* tetragonal titanium niobium silicide Ti2NbSi2 (space group P4/mbm, no. 127): optB88-vdW formation energy from the elements -0.7 eV atom⁻¹
* orthorhombic Rb-Au-Sn compound Rb3AuSn4 (100) (space group Pmmn, no. 59), film thickness 17.7 Å: N12 calculated E_g (direct) 0.339 eV
* monoclinic aluminum titanium oxide Al4TiO8 (space group C2/m, no. 12), lead incorporated on the aluminum sublattice (4-fold site), on 1 of 12 sublattice sites: PBEsol net magnetic moment of the simulation cell (spin only) 1 μ_B, maximum local spin moment 0.144 μ_B
* triclinic sodium lithium tungsten oxide Na3LiWO5 (space group P-1, no. 2), neutral sodium antisite on the lithium site, 40-atom simulation cell: r²SCAN calculated largest E_g near the Fermi energy 3.945 eV, calculated energy gap between occupied and unoccupied states 3.945 eV